Computed values

| Crystal | Case | Functional | Shortest Al-N bond length between adsorbate and surface [Å] |
|---|---|---|---|
| AlHMe2 adsorbed on bare TiN(100) | not dissociated, surface concentration 0.86E14 cm-2 | rev-vdW-DF2 | 1.94 |